First-principles data

- Hf5Ga (space group Cmmm), Ge-on-Ga substitution (GeGa), substituted fraction x = 1/6: mBEEF (remark: doubtful: it includes the strain energy of another functional's geometry) substitution energy E_sub -0.06 eV
- NbMo2Se4Te2, Cr-on-Mo substitution (CrMo) (next to 6 Se) in a sheet, substituted fraction x = 1/6: DFT-r2SCAN (remark: doubtful: the cells may differ in a second way, such as a distortion that only some of them made, so their differences needn't come from the stated change) substitution energy E_sub 0.95 eV
- ordered Mg0.25Zn0.75S (space group P-43m), Cl-on-S substitution (ClS), substituted fraction x = 1/16: DFT-PBEsol substitution energy E_sub 1.54 eV
- SrZn2P2 (space group I4/mmm), Ag-on-Zn substitution (AgZn), substituted fraction x = 1/10: DFT (LDA) (remark: doubtful: it includes the strain energy of another functional's geometry) substitution energy E_sub 0.65 eV
- GaGeO3 (space group P-31m), Al substituting for Ga, 1 in 6: DFT-HSE06 (remark: doubtful: it includes the strain energy of another functional's geometry) substitution energy E_sub -3.13 eV
- Y4PtSe2S (space group P2/m), Hf substituting for Y (next to 2 Pt, 1 S and 3 Se), 1 in 16: DFT-HSE06 substitution energy E_sub 1.37 eV
- Sb4Te3 (space group R-3m), Pd-on-Sb substitution (PdSb) (6-fold site), substituted fraction x = 1/16: r2SCAN+SOC (remark: doubtful: it includes the strain energy of another functional's geometry) substitution energy E_sub 0.07 eV
- BaMgLa2O5 (space group Immm), Sr substituting for Ba, 1 in 5: r2SCAN+SOC substitution energy E_sub 0.35 eV
- ScMn6Sn6 (space group P6/mmm), Ge-on-Sn substitution (GeSn) (site 3 of 3), substituted fraction x = 1/18: PET-OMat-S (machine-learned potential) substitution energy E_sub -0.01 eV
- CrFeRh14 (space group P4/mmm), Pt-on-Rh substitution (PtRh) (site 2 of 5), substituted fraction x = 1/28: PET-OMat-S (machine-learned potential) substitution energy E_sub -0.21 eV
- NiAs-type MgTe (space group P63/mmc), Ta substituting for Mg, 1 in 36: DFT (LDA) (remark: doubtful: it includes the strain energy of another functional's geometry) substitution energy E_sub 3.55 eV
- LiTiIrSi (space group F-43m), Ca substituting for Li, 1 in 16: DFT-r2SCAN substitution energy E_sub 3.11 eV
- zinc-blende magnesium selenide, Mo-on-Mg substitution (MoMg), substituted fraction x = 1/27: r2SCAN+D3(BJ) (remark: doubtful: it includes the strain energy of another functional's geometry) substitution energy E_sub 4.80 eV
- HfTi3Ge2Si6 (space group C2), As-on-Ge substitution (AsGe) (10-fold site), substituted fraction x = 1/6: DFT-PBEsol substitution energy E_sub -0.35 eV
- Hf5Ge3 (space group P63/mcm), Co-on-Ge substitution (CoGe), substituted fraction x = 1/12: SevenNet-l3i5 (machine-learned potential) substitution energy E_sub 1.17 eV
- α-NbPd3, Ge-on-Nb substitution (GeNb), substituted fraction x = 1/9: DFT-PBEsol substitution energy E_sub 0.49 eV
- AlN (space group Fm-3m), Ge substituting for N, 1 in 27: PET-OMat-S (machine-learned potential) substitution energy E_sub 10.94 eV
- Hf4S2Se5Te (space group Pm), As-on-Se substitution (AsSe) (site 4 of 5), substituted fraction x = 1/20: HSE06+D3(BJ) substitution energy E_sub 2.45 eV
- Ba3SiO5 (space group I4/mcm), Cr substituting for Si, 1 in 4: DFT-r2SCAN (remark: doubtful) substitution energy E_sub 3.37 eV
- Ca2MgAu3Al4 (space group C222), Ge substituting for Al (site 3 of 3), 1 in 12: DFT-r2SCAN substitution energy E_sub -0.38 eV
- LiSc2NbN4 (space group Fmm2), O substituting for N (next to 1 Li, 1 Nb and 4 Sc), 1 in 16: DFT-r2SCAN substitution energy E_sub -2.73 eV
- VCo2Si3 (space group R3m), Ir-on-Co substitution (Ir_Co) (next to 5 Si and 3 V), substituted fraction x = 1/8: r2SCAN+rVV10 substitution energy E_sub -0.12 eV
- ordered In0.6Ga0.4N (space group I-4m2), O-on-N substitution (ON) (next to 4 Ga), substituted fraction x = 1/25: DFT-HSE06 (remark: doubtful: it includes the strain energy of another functional's geometry) substitution energy E_sub -1.91 eV
- BaAg2SiSTe3 (space group Cm), Ge-on-Si substitution (GeSi), substituted fraction x = 1/4: DFT-HSE06 substitution energy E_sub 0.42 eV